First-principles data

orthorhombic Pd2B (Pnnm, orthorhombic), averaged over orientations, single crystal with fully diffuse surfaces by r²SCAN + a Boltzmann size-effect model (remark: not checked against measurements; its bulk resistivity comes from a calculation that missed its lab check) => thin-film resistivity at 295 K (5 nm thick) 28.3 μΩ cm, thin-film resistivity at 295 K (10 nm thick) 21.1 μΩ cm, thin-film resistivity at 295 K (20 nm thick) 17.2 μΩ cm, thin-film resistivity at 295 K (50 nm thick) 14.9 μΩ cm
Pca2₁ ZrO2 with Sc on 3.12% and Ta on 3.12% of the cation sites, stress-free, one quasi-random Zr30ScTaO64 cell, uniform polarization reversal with the polar and spacer layers swapping roles by GGA-PBEsol (remark: not checked against measurements; another path to the same state is lower) => switching barrier 99.6 meV per formula unit
vacancy-compensated Si-doped rocksalt AlN (Si on 18.8% and vacancies on 6.25% of all cation sites), stress-free, one quasi-random Al36Si9N48 cell by r²SCAN (remark: the same calculation in r2SCAN+rVV10 missed its lab check) => energy relative to the wurtzite phase 383.6 meV per formula unit
Co(CH3N(CH3)CH2CHN(CH3)CH3) adsorbed on Si-terminated CoSi2(111) by rev-vdW-DF2 => shortest bond from adsorbate Co to surface Si 2.29 Å, shortest bond from adsorbate Co to surface Co 2.60 Å, shortest bond from adsorbate N to surface Si 2.24 Å, Co-N bond length within the adsorbate 2.02 Å, longest C-N bond length within the adsorbate 1.48 Å, Co-C bond length within the adsorbate 1.93 Å
InAs (indium monoarsenide), Li atom occupying an In lattice site (LiIn), charge -2, no free-carrier scattering, 1e20 defects/cm³ by HSE06 (partly with r²SCAN force constants) + T-matrix and Boltzmann transport (remark: the same calculation in r2SCAN missed its lab check on dopants that give free carriers; the defect's scattering is probably a little low; the change in the bonds probably reaches beyond the atoms calculated) => lattice thermal conductivity at 200 K 18.9 W/(m K), lattice thermal conductivity at 400 K 11.1 W/(m K), lattice thermal conductivity at 600 K 7.81 W/(m K)
aqueous Si-N acid hydrolysis of Si(NH2)2(OH)-NHSiH3 (SiN cluster model) with H3O⁺, no further explicit waters, etchant at 1 mol/L, associative path by ωB97M-V/C-PCM//B3LYP-D4 (remark: this method missed its lab check; probably overstates the barrier, as another protonated group would leave first; with so few waters the separated reactants lie too high, so the etchant seems too reactive; ωB97M-V's Si-N barriers are far below those from measured etch rates) => Gibbs energy barrier at 25 °C (largest rise from the reactants or any minimum reached first) 119.6 kJ/mol, log10 of the Eyring rate per bond in s⁻¹ (25 °C, 1 mol/L of etchant) -8.2
an extra Rh atom in organosilicate glass (SiCOH) with one methyl group to each Si, charge +2, Fermi level at mid-gap, mean over cells' lowest sites by r²SCAN (remark: not checked against measurements; the glass is a bond-switching model) => solution energy (against bulk Rh) 6.83 eV, solution energy (against a free Rh atom) 1.43 eV
methyl-terminated amorphous SiO2 with residual OH (2.8 Si-CH3 and 1.4 OH per nm²), a model of SiOCH, (tert-butylimido)tris(dimethylamido)tantalum adsorbed, 1.45 nm² cell by r²SCAN+rVV10 (remark: one patch of a glass that a learned potential made; the slab may have a lower form) => shortest distance from the molecule's Ta to the surface's O 2.17 Å, shortest distance from the molecule's N to the surface's Si 1.96 Å, elongation of the molecule's most stretched Ta-N bond on adsorption 15 %, net Bader charge of the adsorbed molecule 0.03 e
monoclinic β-Ga2O3 (C2/m) with 4.17% of the Ga atoms replaced by Ti (1.6×10²¹ cm⁻³), periodic array of neutral dopants, site beside 6 O, at the undoped r2SCAN lattice, site symmetry m, no spin-orbit coupling by LAK on r²SCAN geometries (remark: the same calculation in HSE06 missed its lab check; the band is ill-defined, so it's taken as rigid; dopant states pin the Fermi level, so the carrier count is an estimate) => Fermi level above the valence band edge 3.511 eV, rise of the absorption edge 0.270 eV
reaction between surface-bound TaNBr2 and one hydrogen adatom to give TaNBr and HBr, both adsorbed, on the N-terminated (10-11) face of epsilon-phase TaN by r²SCAN+rVV10//rev-vdW-DF2 (remark: this method puts whole depositions too far uphill) => reaction energy (each species adsorbed separately) 2.81 eV
extra calcium atom in organosilicate glass (SiCOH) with one methyl group per three Si, Fermi level at mid-gap by r²SCAN (remark: not checked against measurements; the glass is a bond-switching model) => most stable charge state 2 e
amorphous oxide with a metal composition of In:Ga:Zn = 1:1:4, Ga atom (bonded to 5 O; 3.71 Å from the defect) at an O vacancy (charge 0; the missing O was bonded to 1 In and 3 Zn; nearest metals Zn at 1.5 Å, Zn at 1.7 Å, Zn at 1.8 Å, In at 2.3 Å and Zn at 3.3 Å) by r²SCAN (remark: such values missed their lab check; a learned potential made the glass) => quadrupole coupling C_Q of ⁷¹Ga -13.3 MHz, field-gradient asymmetry η 0.59
Hf0.25Zr0.75O2:Gd (Pca2₁, 12.5% cation-site substitution, 3.12% of O sites vacant for charge balance), stress-free, one quasi-random Zr21Hf7Gd4O62 cell, single domain, axis 1 the long one and 3 along the polarization as counted from fluorite by r²SCAN+rVV10 (remark: not checked against measurements; the polar phase is strongly distorted; a more distorted form of the stress-free polar phase is lower; linear only in small strains) => elastic constant C11 306 GPa, elastic constant C22 387 GPa, elastic constant C33 369 GPa, elastic constant C23 125 GPa, elastic constant C13 85 GPa, elastic constant C12 110 GPa
Ge (germanium), Zn interstitial (Zn_i), neutral, 1e20 defects/cm³, 300 K, relaxation-time approximation by HSE06 (partly with r²SCAN force constants) + T-matrix and Boltzmann transport (remark: the same calculation in r2SCAN missed its lab check; from a small supercell, whose images affect the defect strongly) => phonon frequency (below which 50% of the heat is carried) 0.97 THz, phonon mean free path (below which 50% of the heat is carried) 1100 nm
Ti(C2H5)Br3/γ-TiAl(110) (Al-terminated) by rev-vdW-DF2 => shortest bond from adsorbate Ti to surface Al 2.74 Å, shortest bond from adsorbate Ti to surface Ti 2.75 Å, shortest bond from adsorbate Br to surface Al 2.50 Å, shortest bond from adsorbate C to surface Al 2.17 Å, longest Ti-Br bond length within the adsorbate 2.67 Å, Ti-C bond length within the adsorbate 2.38 Å
H loss from adsorbed Mo(NH)(PF3)2 to give MoN(PF3)2* and H* on β-Mo2N(001) with Mo/N termination by r²SCAN+rVV10//rev-vdW-DF2 (remark: this method puts whole depositions too far uphill) => reaction energy (each species adsorbed separately) 0.33 eV